Simulation summary

The (11-20) facet of GaAlO3 [R3c, #161] (film 7.3 angstroms in thickness) was studied in PBE+D3(BJ), where its EA equals 4.72 eV. A two-dimensional (2D) nanosheet of C4AsP3Te2 was studied in DFT (PBE) (remark: doubtful: it includes the strain energy of another functional's geometry), where its mixing energy relative to isostructural C2As2Te and C2P2Te sheets equals -1.010 meV atom⁻¹.